Computed values

MgBa2SeO6 (Fm-3m, cubic) / sX-LDA / calculated direct gap E_g,dir 2.510 eV / median optical transition energy 11.21 eV
Cs2PoI6 (Fm-3m), +1.5% biaxial strain in the (110) plane / hybrid DFT (HSE06) / calculated direct gap E_g,dir 2.560 eV
Sb2S3 (Fddd) / hybrid DFT (HSE06) / calculated direct gap E_g,dir 0.708 eV / median optical transition energy 3.095 eV; vs measured: Sb2S3 (Pnma): smallest direct gap = 1.72 eV (single crystal, direct, optical absorption)
Sb2Se2Te (R3m, rhombohedral) / M08-HX / calculated direct gap E_g,dir 2.295 eV
Sc4Ba3O9 (R-3, rhombohedral), under biaxial strain of -2% in the (0001) plane / hybrid DFT (HSE06) (remark: doubtful: the cell's symmetry or starting geometry may have kept it from a lower structure) / calculated direct gap E_g,dir 5.284 eV
NaK2GeOF5 (I4mm, tetragonal), under biaxial strain of +0.75% in the (110) plane / GW (G0W0 from r²SCAN) / calculated direct gap E_g,dir 7.256 eV
Zn3Hg2S5 (R3m, rhombohedral), under uniaxial strain of -3% in the [1-100] direction / hybrid DFT (HSE06) / calculated direct gap E_g,dir 1.535 eV / strain-induced change in total energy 4.298 meV per atom / uniaxial tensile stress (negative in compression) -1.969 GPa
MgCl2, sheet / GW (G0W0 from r²SCAN) (remark: doubtful) / calculated direct gap E_g,dir 10.05 eV
CuLuBaS3 (Cmcm, orthorhombic) / hybrid DFT (HSE06) / calculated direct gap E_g,dir 2.357 eV
montroydite (HgO) (Pnma), +0.75% uniaxial strain along [100] / rev-vdW-DF2 / calculated direct gap E_g,dir 1.378 eV
C5H8Se3 (C2/c), on the lattice of C5H8Te3 / rVV10 / calculated direct gap E_g,dir 1.651 eV
Zn2PbMg3S6 (P1, triclinic) / PBEsol0 / calculated direct gap E_g,dir 3.719 eV